PET-OMat-S (machine-learned potential) run on Ti3MoGe2 [P-3m1] finished: G_Hill = 53.27 GPa, VRH Young's modulus = 143.3 GPa, elastic constant C11 = 236.3 GPa, elastic constant C12 = 146.8 GPa, elastic constant C13 = 64.97 GPa, elastic constant C33 = 359.3 GPa